First-principles data

* CdHgCu4Si2Se8 in Pm: DFT (PBE) mean atomic volume 23.8 Å³/atom